Computed values

gas-phase dissociative ionization e⁻ + TiF2(NMe2) → TiF(NMe2) + F⁺ + 2 e⁻ by B2GP-PLYP-D3(BJ)//ωB97X-D3(BJ) (remark: not checked against measurements) → thermochemical threshold energy at 0 K 23.93 eV
gas-phase dissociative ionization e⁻ + SiCpMe2 → SiCpMe + CH3⁺ + 2 e⁻ by r2SCAN-D4//ωB97X-D3(BJ) (remark: not checked against measurements) → thermochemical threshold energy at 0 K 12.31 eV